crystal, symmetry, case, functional, remark, result
Cu2ScLaO2Te2, "P4mm, #99", in the unit cell of LuScCu2O2Te2, SevenNet-l3i5 (machine-learned potential), -, lowest zone-center optical phonon frequency (negative if imaginary) 44.89 cm-1
wurtzite GaAs, P63mc, -3% biaxial strain in the (11-20) plane, GFN1-xTB (tight binding), -, lowest zone-center optical phonon frequency (negative if imaginary) 40.26 cm-1
NbVC, P21/m, -, PET-OMat-S (machine-learned potential), -, lowest zone-center optical phonon frequency (negative if imaginary) 176.7 cm-1
NbTaIn2O8, "P2, #3", "(010) biaxial strain, ε = +0.75%", r2SCAN meta-GGA, -, lowest zone-center optical phonon frequency (negative if imaginary) 113.2 cm-1; mean electronic dielectric constant ε∞ 4.683; directionally averaged long-wavelength refractive index 2.164
InSc2YN4, "I4/mmm, #139", -, PET-MAD-S 1.6 (machine-learned potential), -, lowest zone-center optical phonon frequency (negative if imaginary) 161.9 cm-1
MoN (molybdenum mononitride), "P63/mmc, #194", "(10-10) biaxial strain, ε = +1.2%", HSE06 hybrid DFT, -, lowest zone-center optical phonon frequency (negative if imaginary) 113.9 cm-1
AlInN2, "P3m1, #156", +1.5% uniaxial strain parallel to [0001], DFT (PBEsol), -, "lowest zone-center optical phonon frequency (negative if imaginary) 141.8 cm-1; lattice thermal conductivity (κxx + κyy + κzz)/3 at room temperature 86.55 W m-1 K-1; κL perpendicular to c at room temperature 94.08 W m-1 K-1; κL,c(300 K) 71.47 W m-1 K-1; mean phonon thermal conductivity κph at room temperature, excluding phonon-isotope scattering 87.38 W m-1 K-1"
alpha-PbO2-type germanium dioxide, "Pbcn, #60", under +1.8% shear between [001] and [010], HSE06 hybrid DFT, -, lowest zone-center optical phonon frequency (negative if imaginary) 196.3 cm-1
In4NAs3, "Amm2, #38", -, r2SCAN meta-GGA, -, lowest zone-center optical phonon frequency (negative if imaginary) 39.26 cm-1
Au3Pd, "I4/mmm, #139", -, EAM (force field), -, lowest zone-center optical phonon frequency (negative if imaginary) 85.86 cm-1
PbSi2, "P2/m, #10", -, DFT (PBEsol), "metallic, and in good metals electrons carry most of the heat; the lattice part leaves out scattering by electrons, so may be too high", "lowest zone-center optical phonon frequency (negative if imaginary) 17.35 cm-1; lattice thermal conductivity (κxx + κyy + κzz)/3 at room temperature 2.703 W m-1 K-1; mean phonon thermal conductivity κph at room temperature, excluding phonon-isotope scattering 2.729 W m-1 K-1"
NiB, Cmcm, -, DFT (PBEsol), -, lowest zone-center optical phonon frequency (negative if imaginary) 207.7 cm-1
PdCaF6, "Fm-3m, #225", "(111) biaxial strain, ε = +3%", r2SCAN+D3(BJ), -, lowest zone-center optical phonon frequency (negative if imaginary) -49.89 cm-1; mean electronic dielectric constant ε∞ 2.252; directionally averaged long-wavelength refractive index 1.501; birefringence n∥ − n⊥ relative to the optic axis -0.014
CoMoTiHf, "P4mm, #99", -, MACE-MPA-0 (machine-learned potential), -, lowest zone-center optical phonon frequency (negative if imaginary) 84.27 cm-1
WIn6O12, "R-3, #148", -, DFT (PBEsol), -, lowest zone-center optical phonon frequency (negative if imaginary) 87.79 cm-1
V2Al, Cmcm, "+3% biaxial strain in the (010) plane, other dimensions held", PET-MAD-S 1.6 (machine-learned potential), -, lowest zone-center optical phonon frequency (negative if imaginary) 143.0 cm-1
Cu7Ge, "Fm-3m, #225", -, PET-OMAD-S (machine-learned potential), -, lowest zone-center optical phonon frequency (negative if imaginary) 102.3 cm-1
SnSi7, "Cm, #8", "(001) biaxial strain, ε = -1.6%", r2SCAN meta-GGA, -, lowest zone-center optical phonon frequency (negative if imaginary) 72.12 cm-1
Cd2Si2P3Sb, "C2, #5", -, DFT (PBEsol), -, lowest zone-center optical phonon frequency (negative if imaginary) 52.63 cm-1
BaB2HfO6, R-3, +2% uniaxial strain along [11-20], DFT (PBEsol), -, lowest zone-center optical phonon frequency (negative if imaginary) 72.91 cm-1
Ni3ZrSi2, "P6/mmm, #191", -, BEEF-vdW, -, lowest zone-center optical phonon frequency (negative if imaginary) 73.20 cm-1
Ag6IrSc, "Fm-3m, #225", -, PET-MAD-S 1.6 (machine-learned potential), -, lowest zone-center optical phonon frequency (negative if imaginary) 73.46 cm-1
Cd5S4Se, "R3m, #160", at 6 GPa, DFT (PBEsol), -, lowest zone-center optical phonon frequency (negative if imaginary) 16.98 cm-1
TlCa2IO6, "R3, #146", -, SevenNet-0 (machine-learned potential), -, lowest zone-center optical phonon frequency (negative if imaginary) 51.07 cm-1